| Formula | Theory | Binding of CH3CN [kJ/mol] | Density [g/cm³] | Largest sphere that passes [Å] |
|---|---|---|---|---|
| Zr in siliceous ferrierite with 0 Ge atoms | PBE-D4 | 111 | 1.84 | 4.2 |